WMoVCrC2 (space group P4mm) was studied in HSEsol, where its elastic stiffness coefficient c33 equals 585.8 GPa, its elastic stiffness coefficient c44 equals 160.1 GPa, its VRH Poisson's ratio equals 0.258, its polycrystalline longitudinal elastic wave velocity vl equals 7.669 km/s, its isotropic aggregate VS equals 4.380 km/s and its Debye temperature from elastic constants equals 658.7 K.

In2Au3P5 (space group R3m, No. 160) was studied in DFT (r2SCAN), where its elastic stiffness coefficient c33 equals 103.6 GPa, its elastic stiffness coefficient c44 equals 4.70 GPa, its VRH Poisson's ratio equals 0.444, its polycrystalline longitudinal elastic wave velocity vl equals 3.678 km/s, its isotropic aggregate VS equals 1.172 km/s and its Debye temperature from elastic constants equals 140.1 K.

Within hybrid DFT (HSE06), Ti2NAs (space group P63/mmc, No. 194) is found to have an elastic stiffness coefficient c33 of 376.3 GPa, an elastic stiffness coefficient c44 of 165.8 GPa, a VRH Poisson's ratio of 0.241, a polycrystalline longitudinal elastic wave velocity vl of 7.810 km/s, an isotropic aggregate VS of 4.560 km/s and a Debye temperature from elastic constants of 647.2 K.

Within DFT (PBEsol), Cu8Ag (space group I4/mmm, No. 139) is found to have an elastic stiffness coefficient c33 of 197.8 GPa, an elastic stiffness coefficient c44 of 82.81 GPa, a VRH Poisson's ratio of 0.349, a polycrystalline longitudinal elastic wave velocity vl of 4.945 km/s, an isotropic aggregate VS of 2.381 km/s and a Debye temperature from elastic constants of 348.6 K.

Within DFT (PBEsol), Ba2TaS2Se2 (space group I4/mmm, No. 139) is found to have an elastic stiffness coefficient c33 of 109.0 GPa, an elastic stiffness coefficient c44 of 18.45 GPa, a VRH Poisson's ratio of 0.290, a polycrystalline longitudinal elastic wave velocity vl of 4.218 km/s, an isotropic aggregate VS of 2.293 km/s and a Debye temperature from elastic constants of 256.3 K.

Within HSEsol, CaYAg2Ge2 (space group P-3m1, No. 164) is found to have an elastic stiffness coefficient c33 of 76.50 GPa, an elastic stiffness coefficient c44 of 38.29 GPa, a VRH Poisson's ratio of 0.236, a polycrystalline longitudinal elastic wave velocity vl of 4.427 km/s, an isotropic aggregate VS of 2.603 km/s and a Debye temperature from elastic constants of 310.1 K.

Within DFT (PBEsol), V3C2 (space group R-3c, No. 167) is found to have an elastic stiffness coefficient c33 of 459.9 GPa, an elastic stiffness coefficient c44 of 167.3 GPa, a VRH Poisson's ratio of 0.284, a polycrystalline longitudinal elastic wave velocity vl of 8.882 km/s, an isotropic aggregate VS of 4.876 km/s and a Debye temperature from elastic constants of 751.5 K.

Within DFT (PBEsol), Ag4CuAl5 (space group P-6m2, No. 187) is found to have an elastic stiffness coefficient c33 of 206.6 GPa, an elastic stiffness coefficient c44 of 41.02 GPa, a VRH Poisson's ratio of 0.342, a polycrystalline longitudinal elastic wave velocity vl of 4.910 km/s, an isotropic aggregate VS of 2.404 km/s and a Debye temperature from elastic constants of 321.5 K.

BaCu2P2 (space group I4/mmm, No. 139) was studied in DFT (PBEsol), where its elastic stiffness coefficient c33 equals 81.60 GPa, its elastic stiffness coefficient c44 equals 53.10 GPa, its VRH Poisson's ratio equals 0.269, its polycrystalline longitudinal elastic wave velocity vl equals 4.688 km/s, its isotropic aggregate VS equals 2.637 km/s and its Debye temperature from elastic constants equals 330.9 K.

LiCu2VSe4 (space group P-42m, No. 111) was studied in DFT (PBEsol), where its elastic stiffness coefficient c33 equals 33.22 GPa, its elastic stiffness coefficient c44 equals 3.18 GPa and its VRH Poisson's ratio equals 0.310.

Zr2NiAl8 (space group P4/mmm, No. 123) was studied in DFT (PBEsol), where its elastic stiffness coefficient c33 equals 194.5 GPa, its elastic stiffness coefficient c44 equals 65.28 GPa, its VRH Poisson's ratio equals 0.248, its polycrystalline longitudinal elastic wave velocity vl equals 6.946 km/s, its isotropic aggregate VS equals 4.019 km/s and its Debye temperature from elastic constants equals 524.0 K.

Within DFT (PBEsol), ordered Zr0.25Ti0.75Ag (space group P4mm, No. 99) is found to have an elastic stiffness coefficient c33 of 160.2 GPa, an elastic stiffness coefficient c44 of 86.04 GPa, a VRH Poisson's ratio of 0.317, a polycrystalline longitudinal elastic wave velocity vl of 4.989 km/s, an isotropic aggregate VS of 2.581 km/s and a Debye temperature from elastic constants of 333.4 K.

Within DFT (PBEsol), Pd2RhIn3 (space group P-3m1) is found to have an elastic stiffness coefficient c33 of 244.2 GPa, an elastic stiffness coefficient c44 of 27.88 GPa, a VRH Poisson's ratio of 0.406, a polycrystalline longitudinal elastic wave velocity vl of 4.194 km/s, an isotropic aggregate VS of 1.671 km/s and a Debye temperature from elastic constants of 220.0 K.

Ag4Sn (space group I4/m) was studied in DFT (PBEsol), where its elastic stiffness coefficient c33 equals 125.5 GPa, its elastic stiffness coefficient c44 equals 39.16 GPa, its VRH Poisson's ratio equals 0.383, its polycrystalline longitudinal elastic wave velocity vl equals 3.704 km/s, its isotropic aggregate VS equals 1.616 km/s and its Debye temperature from elastic constants equals 208.0 K.

Within PBE0, In2Al3P5 (space group I-4m2) is found to have an elastic stiffness coefficient c33 of 121.3 GPa, an elastic stiffness coefficient c44 of 56.56 GPa, a VRH Poisson's ratio of 0.274, a Vickers hardness (empirical model) of 6.653 GPa, a polycrystalline longitudinal elastic wave velocity vl of 6.406 km/s and an isotropic aggregate VS of 3.574 km/s.

Within rVV10, Sn2TiS3Se3 (space group P3m1, No. 156) is found to have an elastic stiffness coefficient c33 of 35.90 GPa, an elastic stiffness coefficient c44 of 8.11 GPa and a VRH Poisson's ratio of 0.281.

Within DFT (PBEsol), TaW3CN3 (space group P3m1) is found to have an elastic stiffness coefficient c33 of 583.7 GPa, an elastic stiffness coefficient c44 of 27.65 GPa, a VRH Poisson's ratio of 0.422, a polycrystalline longitudinal elastic wave velocity vl of 5.081 km/s, an isotropic aggregate VS of 1.867 km/s and a Debye temperature from elastic constants of 274.8 K.

Ga4PAsSb2 (space group R3m, No. 160) was studied in DFT (PBEsol), where its elastic stiffness coefficient c33 equals 127.5 GPa, its elastic stiffness coefficient c44 equals 32.55 GPa, its VRH Poisson's ratio equals 0.253, its Vickers hardness (empirical model) equals 5.431 GPa, its polycrystalline longitudinal elastic wave velocity vl equals 4.555 km/s and its isotropic aggregate VS equals 2.620 km/s.

Within DFT (PBEsol), BaRu2GeAs (space group I4mm, No. 107) is found to have an elastic stiffness coefficient c33 of 76.17 GPa, an elastic stiffness coefficient c44 of 54.82 GPa, a direction-averaged Drude plasma frequency of 3.503 eV, a free-carrier plasma energy in the ab plane of 3.000 eV, an intraband plasma frequency ωp (E ∥ c) of 4.337 eV and an orientation-averaged ρλ product of 19.91 10⁻¹⁶ Ω m².

Within hybrid DFT (HSE06), cesium tetrachlorozincate (space group I4/mmm, No. 139) is found to have an elastic stiffness coefficient c33 of 30.28 GPa, an elastic stiffness coefficient c44 of 4.51 GPa, a VRH Poisson's ratio of 0.296, a polycrystalline longitudinal elastic wave velocity vl of 2.702 km/s, an isotropic aggregate VS of 1.455 km/s and a Debye temperature from elastic constants of 152.6 K.

Within DFT (PBEsol), Mg2ScZn (space group P4mm, No. 99) is found to have an elastic stiffness coefficient c33 of 66.12 GPa, an elastic stiffness coefficient c44 of 50.05 GPa, a direction-averaged Drude plasma frequency of 4.780 eV, a free-carrier plasma energy in the ab plane of 5.007 eV, an intraband plasma frequency ωp (E ∥ c) of 4.291 eV and an orientation-averaged ρλ product of 11.15 10⁻¹⁶ Ω m².

Within DFT (r2SCAN), LaYZn2In2 (space group P-3m1, No. 164) is found to have an elastic stiffness coefficient c33 of 83.76 GPa, an elastic stiffness coefficient c44 of 50.03 GPa, a direction-averaged Drude plasma frequency of 3.373 eV, a free-carrier plasma energy in the ab plane of 3.860 eV, an intraband plasma frequency ωp (E ∥ c) of 2.081 eV and an orientation-averaged ρλ product of 21.42 10⁻¹⁶ Ω m².

Within BEEF-vdW, ScAl2N3 (space group I-4m2, No. 119) is found to have an elastic stiffness coefficient c33 of 241.2 GPa, an elastic stiffness coefficient c44 of 83.93 GPa, a VRH Poisson's ratio of 0.311, a polycrystalline longitudinal elastic wave velocity vl of 9.077 km/s, an isotropic aggregate VS of 4.753 km/s and a Debye temperature from elastic constants of 692.4 K.

Ta5Pt2 (space group I4/mmm, No. 139) was studied in DFT (PBEsol), where its elastic stiffness coefficient c33 equals 325.5 GPa, its elastic stiffness coefficient c44 equals 89.75 GPa, its VRH Poisson's ratio equals 0.347, its polycrystalline longitudinal elastic wave velocity vl equals 4.299 km/s, its isotropic aggregate VS equals 2.081 km/s and its Debye temperature from elastic constants equals 271.0 K.

Within DFT (PBEsol), rubidium tellurate (space group I-42m, No. 121) is found to have an elastic stiffness coefficient c33 of 16.22 GPa, an elastic stiffness coefficient c44 of 2.26 GPa, a VRH Poisson's ratio of 0.414, a polycrystalline longitudinal elastic wave velocity vl of 2.628 km/s, an isotropic aggregate VS of 1.008 km/s and a Debye temperature from elastic constants of 110.5 K.

Within DFT (PBEsol), Ba2Zn3 (space group P-3m1, No. 164) is found to have an elastic stiffness coefficient c33 of 33.11 GPa, an elastic stiffness coefficient c44 of 3.82 GPa, a direction-averaged Drude plasma frequency of 3.523 eV, a free-carrier plasma energy in the ab plane of 3.912 eV, an orientation-averaged ρλ product of 20.02 10⁻¹⁶ Ω m² and a basal-plane ρλ of 18.11 10⁻¹⁶ Ω m².

Sc2NiZn3 (space group R-3m, No. 166) was studied in DFT (PBEsol), where its elastic stiffness coefficient c33 equals 193.2 GPa, its elastic stiffness coefficient c44 equals 62.05 GPa, its direction-averaged Drude plasma frequency equals 4.408 eV, its free-carrier plasma energy in the ab plane equals 4.478 eV, its intraband plasma frequency ωp (E ∥ c) equals 4.263 eV and its orientation-averaged ρλ product equals 10.81 10⁻¹⁶ Ω m².

InAl2PAs2 (space group P3m1) was studied in DFT (PBEsol), where its elastic stiffness coefficient c33 equals 136.1 GPa, its elastic stiffness coefficient c44 equals 30.93 GPa, its VRH Poisson's ratio equals 0.282, its Vickers hardness (empirical model) equals 5.384 GPa, its polycrystalline longitudinal elastic wave velocity vl equals 5.361 km/s and its isotropic aggregate VS equals 2.955 km/s.

Ta2Nb2Ru (space group I4/mmm, No. 139) was studied in DFT (PBEsol), where its elastic stiffness coefficient c33 equals 357.1 GPa, its elastic stiffness coefficient c44 equals 78.73 GPa, its direction-averaged Drude plasma frequency equals 5.702 eV, its free-carrier plasma energy in the ab plane equals 6.333 eV, its intraband plasma frequency ωp (E ∥ c) equals 4.162 eV and its orientation-averaged ρλ product equals 9.843 10⁻¹⁶ Ω m².

Within DFT (PBEsol), Sn2Ge3 (space group R3m) is found to have an elastic stiffness coefficient c33 of 109.1 GPa, an elastic stiffness coefficient c44 of 28.84 GPa, a VRH Poisson's ratio of 0.256, a Vickers hardness (empirical model) of 4.777 GPa, a polycrystalline longitudinal elastic wave velocity vl of 4.188 km/s and an isotropic aggregate VS of 2.397 km/s.

Cs5AgO2Te (space group P4/mmm) was studied in DFT (PBEsol), where its elastic stiffness coefficient c33 equals 39.77 GPa, its elastic stiffness coefficient c44 equals 5.41 GPa, its VRH Poisson's ratio equals 0.328, its polycrystalline longitudinal elastic wave velocity vl equals 2.569 km/s, its isotropic aggregate VS equals 1.301 km/s and its Debye temperature from elastic constants equals 129.6 K.

Within DFT (r2SCAN), ScAgSe2 (space group P-3m1, No. 164) is found to have an elastic stiffness coefficient c33 of 108.5 GPa, an elastic stiffness coefficient c44 of 12.60 GPa, a VRH Poisson's ratio of 0.357, a polycrystalline longitudinal elastic wave velocity vl of 4.069 km/s, an isotropic aggregate VS of 1.917 km/s and a Debye temperature from elastic constants of 229.9 K.